Simulation summary

Crystal, Symmetry, Method, Result
Ir3 Y2 Zr1, P6₃/mmc, PET-OMat-S (machine-learned potential), G_H 56.20 GPa; Young's modulus (Voigt–Reuss–Hill average) 150.2 GPa; C11 255.0 GPa; C12 86.17 GPa; C13 104.8 GPa; C33 277.2 GPa
TiTaMoCo, F-43m, SevenNet-0 (machine-learned potential), G_H 40.08 GPa; Young's modulus (Voigt–Reuss–Hill average) 113.3 GPa; C11 273.1 GPa; C12 188.9 GPa; C44 38.76 GPa; ν_H 0.413
wolframite-type MgMoO₄, -, MACE-MPA-0 (machine-learned potential), G_H 49.50 GPa; Young's modulus (Voigt–Reuss–Hill average) 131.0 GPa; ν_H 0.324
Ba1 Ca1 Cd1 Sb2, Cmc2₁, PET-OMat-S (machine-learned potential), G_H 20.45 GPa; Young's modulus (Voigt–Reuss–Hill average) 50.90 GPa; ν_H 0.245; v_L (polycrystal) 3.405 km s⁻¹; polycrystalline shear wave velocity 1.980 km s⁻¹; elastic Debye temperature θ_D 202.0 K